formula & space group & case & functional & remark & result \\
\hline
1T-platinum(IV) selenide & - & - & DFT-PBE & - & density of states within about 0.2 eV of the Fermi level 0.243 states/eV per atom \\
(001) orthorhombic iron ditelluride surface & - & 3.9-Å-thick slab & DFT-PBE & doubtful & density of states within about 0.2 eV of the Fermi level 0.965 states/eV per atom \\
(001) GaHg surface & P2$_{1}$3 & 11.4-Å-thick slab & DFT-PBEsol & - & density of states within about 0.2 eV of the Fermi level 0.318 states/eV per atom \\
(100) VCoSi surface & Pnma & 5.9-Å-thick slab & BLYP & doubtful & density of states within about 0.2 eV of the Fermi level 0.812 states/eV per atom \\
1T-TaS2 & P-3m1 & sheet, 3 layers & LDA (VWN) & - & density of states within about 0.2 eV of the Fermi level 0.493 states/eV per atom \\
vanadium(IV) oxide(R) & - & (100) facet, 6.9-Å-thick slab & DFT-PBE & - & density of states within about 0.2 eV of the Fermi level 0.412 states/eV per atom; spin polarisation near the Fermi level 95.66 %; largest spin moment on one atom 1.486 μB \\
(11$\bar{2}$0) CuFeOSe surface & P3m1 & 7.0-Å-thick slab & DFT-PBE & not the ground state; doubtful & density of states within about 0.2 eV of the Fermi level 0.482 states/eV per atom; spin polarisation near the Fermi level 2.31 % \\
Co$_{3}$Ni$_{2}$ & C2/m & - & DFT-r2SCAN & - & density of states within about 0.2 eV of the Fermi level 0.761 states/eV per atom; spin polarisation near the Fermi level -64.65 %; largest spin moment on one atom 1.898 μB \\
(0001) rhombohedral elemental antimony surface & - & 7.4-Å-thick slab & DFT (LDA) & - & density of states within about 0.2 eV of the Fermi level 0.117 states/eV per atom \\
Cu (copper) & - & (110) facet, 9.0-Å-thick slab & PBE+D3 & - & density of states within about 0.2 eV of the Fermi level 0.343 states/eV per atom \\
LuAu2In & Fm-3m & (110) surface, 9.8 Å film & DFT-PBEsol & - & density of states within about 0.2 eV of the Fermi level 0.549 states/eV per atom \\
ZnAg$_{3}$ & P6$_{3}$/mmc & - & r2SCAN+D4 & - & density of states within about 0.2 eV of the Fermi level 0.249 states/eV per atom \\
(010) ordered Hf$_{0.5}$Ti$_{0.5}$Si$_{2}$ surface & Amm2 & 7.2-Å-thick slab & DFT-r2SCAN & - & density of states within about 0.2 eV of the Fermi level 0.595 states/eV per atom \\
Pb$_{2}$CGe & R3m & - & DFT-PBEsol & - & density of states within about 0.2 eV of the Fermi level 0.393 states/eV per atom; mean Fermi velocity 8.812 10⁵ m/s \\
(111) L12 Zr$_{3}$Al surface & - & 7.6-Å-thick slab & WC & - & density of states within about 0.2 eV of the Fermi level 1.796 states/eV per atom \\
rhombohedral perovskite LaCuO$_{3}$ & - & - & DFT-PBEsol & - & density of states within about 0.2 eV of the Fermi level 0.269 states/eV per atom \\